Simulation summary

Zr4C2AsSe [P-6m2]; DFT-r2SCAN; mass density: 6.827 g/cc; ⟨d$_{NN}$⟩: 2.458 Å; unit cell dimension a: 3.480 Å; cell parameter along the c axis: 12.59 Å; average of the 3 shortest interatomic distances from the Zr site: 2.357 Å
MgIrSn$_{2}$ [Cmcm]; DFT-r2SCAN; mass density: 9.236 g/cc; ⟨d$_{NN}$⟩: 2.752 Å; unit cell dimension a: 4.076 Å; lattice constant b: 9.849 Å; cell parameter along the c axis: 8.132 Å; average of the 13 shortest interatomic distances from the Mg site: 3.201 Å
C$_{10}$H$_{6}$Te$_{2}$ [P$\bar{1}$], at 0.5 GPa; HSE06+D3; mass density: 2.803 g/cc; ⟨d$_{NN}$⟩: 1.260 Å; average of the 2 shortest interatomic distances from the Te site: 2.072 Å
CoF$_{3}$ [Pm$\bar{3}$m]; DFT-PBEsol; mass density: 3.658 g/cc; ⟨d$_{NN}$⟩: 1.874 Å; unit cell dimension a: 3.747 Å; average of the 6 shortest interatomic distances from the Co site: 1.874 Å; vs measured: CoF3 (hexagonal, R-3c): density 3.88 g/cm³
Co$_{3}$PtCu$_{3}$ [Imm2]; DFT-PBEsol; mass density: 11.53 g/cc; ⟨d$_{NN}$⟩: 2.450 Å; unit cell dimension a: 2.589 Å; lattice constant b: 3.505 Å; cell parameter along the c axis: 17.86 Å; average of the 12 shortest interatomic distances from the Pt site: 2.601 Å
Al6Pt2CoRu [P3m1, #156]; DFT-r2SCAN; mass density: 7.807 g/cc; ⟨d$_{NN}$⟩: 2.483 Å; unit cell dimension a: 4.135 Å; cell parameter along the c axis: 10.23 Å; average of the 11 shortest interatomic distances from the Pt site: 2.659 Å
Cd$_{3}$MnTe$_{4}$ [R3m], spins alternating (0001) planes; DFT-r2SCAN; mass density: 5.430 g/cc; ⟨d$_{NN}$⟩: 2.805 Å
V$_{4}$NO [I4$_{1}$md]; DFT-PBEsol; mass density: 6.210 g/cc; ⟨d$_{NN}$⟩: 1.927 Å; unit cell dimension a: 6.684 Å; cell parameter along the c axis: 5.597 Å; average of the 3 shortest interatomic distances from the V site: 1.969 Å
AgCuZnSiS$_{4}$ [I$\bar{4}$]; DFT-HSE06; mass density: 4.162 g/cc; ⟨d$_{NN}$⟩: 2.242 Å; unit cell dimension a: 5.302 Å; cell parameter along the c axis: 11.16 Å; average of the 4 shortest interatomic distances from the Zn site: 2.385 Å
IrC$_{4}$N$_{2}$H$_{4}$Br$_{2}$ [Cmmm]; r²SCAN+rVV10; mass density: 4.517 g/cc; ⟨d$_{NN}$⟩: 1.422 Å; unit cell dimension a: 6.896 Å; lattice constant b: 12.40 Å; average of the 2 shortest interatomic distances from the Ir site: 2.031 Å
AlCu$_{11}$ [C2/m]; DFT-r2SCAN; mass density: 8.620 g/cc; ⟨d$_{NN}$⟩: 2.524 Å; unit cell dimension a: 8.435 Å; lattice constant b: 7.606 Å; cell parameter along the c axis: 4.419 Å; β (conventional cell): 99.34 °
InGaAl2N3P [Imm2]; DFT-r2SCAN; mass density: 4.630 g/cc; ⟨d$_{NN}$⟩: 2.014 Å; unit cell dimension a: 6.718 Å; lattice constant b: 6.919 Å; cell parameter along the c axis: 9.615 Å
CdPb2ZnO4 [Imm2]; r²SCAN+rVV10; mass density: 7.646 g/cc; ⟨d$_{NN}$⟩: 2.122 Å; unit cell dimension a: 5.740 Å; lattice constant b: 5.795 Å; cell parameter along the c axis: 8.567 Å; average of the 4 shortest interatomic distances from the Pb site: 2.332 Å
HgGeTe [C2/m]; DFT-PBEsol; mass density: 7.708 g/cc; ⟨d$_{NN}$⟩: 2.834 Å; lattice constant b: 4.077 Å; cell parameter along the c axis: 4.306 Å; β (conventional cell): 90.08 °; average of the 5 shortest interatomic distances from the Te site: 2.932 Å
Sc$_{3}$O$_{4}$At [P4/mmm]; DFT-HSE06; mass density: 5.423 g/cc; ⟨d$_{NN}$⟩: 2.247 Å; unit cell dimension a: 3.737 Å; cell parameter along the c axis: 8.966 Å; mean distance between the Sc site and its first-shell neighbors: 2.144 Å
HgPbMg$_{2}$Te$_{4}$ [C2/m]; DFT-r2SCAN; mass density: 6.907 g/cc; ⟨d$_{NN}$⟩: 3.022 Å; unit cell dimension a: 14.53 Å; lattice constant b: 4.345 Å; cell parameter along the c axis: 7.473 Å; β (conventional cell): 99.71 °